Task: estimate the r2SCAN+rVV10 result for TiN (100) (Fm-3m) on a Zn₂V₂O₇ (021) (C2/m) substrate.
Answer: shortest nearest-neighbour distance across the interface 1.88 Å and dipole potential step across the interface -2.72 eV

Task: estimate the r2SCAN+rVV10 result for Im-3m Mo(100) on R-3m LaCuO2(01-12).
Answer: shortest nearest-neighbour distance across the interface 1.97 Å and dipole potential step across the interface 0.869 eV

Task: estimate the r2SCAN+rVV10 result for CuAl (001) (C2/m) on a BaSrTi₂O₆ (110) (I4mm) [perovskite (100)] substrate.
Answer: shortest nearest-neighbour distance across the interface 1.85 Å and dipole potential step across the interface -0.216 eV

Q: What does r2SCAN+rVV10 give for Ca (111) (Fm-3m) on a Ge (111) (Fd-3m) substrate?
A: The shortest nearest-neighbour distance across the interface is 3.05 Å and the dipole potential step across the interface is -1.46 eV.

Q: What does r2SCAN+rVV10 give for ScAs (100) (Fm-3m) on a Sb₂Se₃ (100) (Pnma) substrate?
A: The shortest nearest-neighbour distance across the interface is 2.71 Å and the dipole potential step across the interface is -0.0483 eV.

Q: What does r2SCAN+rVV10 give for Pnma Co2Si(001) on P-3m1 BaMg2Sb2(10-11)?
A: The shortest nearest-neighbour distance across the interface is 2.49 Å and the dipole potential step across the interface is 1.44 eV.

Task: estimate the r2SCAN+rVV10 result for Ga₂AsP (112) (P-4m2) [zincblende (110)] on an InPO₄ (001) (Cmcm) substrate.
Answer: shortest nearest-neighbour distance across the interface 1.64 Å and dipole potential step across the interface 0.394 eV

Q: What does r2SCAN+rVV10 give for TiGa₃ (112) (I4/mmm) on an YAlO₃ (001) (Pnma) substrate?
A: The shortest nearest-neighbour distance across the interface is 1.96 Å and the dipole potential step across the interface is 0.604 eV.